Computed values

According to r²SCAN, the (001) surface of CaAuAl₂ (Cmcm) (14.0 Å thick film) has a calculated VBM–CBM gap of 0.00 eV.